According to rVV10, the Te_Se defect in trigonal CoSe (space group #164) (1 of 18 replaced) has a density of states within about 0.4 eV of the Fermi level of 1.069 states/eV per atom.

According to TM, the Sn_Al defect (next to 8 Al, 2 Cu and 2 Ti) in tetragonal TiAgCuAl9 (space group #99) (1 of 36 replaced) has a density of states within about 0.4 eV of the Fermi level of 0.380 states/eV per atom.

At the DFT-HSE06 level, Cd5HgTe6 (space group P1) shows a calculated widest gap near the Fermi level of 1.160 eV and a calculated gap between filled and empty levels of 1.160 eV.

At the DFT-r2SCAN level, the Ag_Ti defect in orthorhombic TiTaAl4 (space group #63) (1 of 6 replaced) shows a substitution energy of 1.99 eV.

At the DFT-r2SCAN level, the Ta_Mo defect in cubic Mo3Ni (space group #223) (1 of 24 replaced) shows a substitution energy of -0.22 eV.

According to DFT-HSE06, the V_Hf⁰ defect (site 5 of 6) in monoclinic Hf6NbC4N3 (space group #8) (42 atoms/cell) (remark: doubtful: the cells may differ in a second way, such as a distortion that only some of them made, so their differences needn't come from the stated change) has a density of states within about 0.4 eV of the Fermi level of 0.148 states/eV per atom.

At the HSEsol level, a (100)-oriented surface of tetragonal Ag8In (space group #139) (4.3 Å thick film) (remark: doubtful: it includes the strain energy of another functional's geometry) shows a surface energy of 1.10 J/m2.

At the DFT-PBEsol level, Cd substituting for Al (next to 5 Al and 6 Cu) in η2-AlCu (space group C2/m) (1 in 15) shows a substitution energy of 0.54 eV.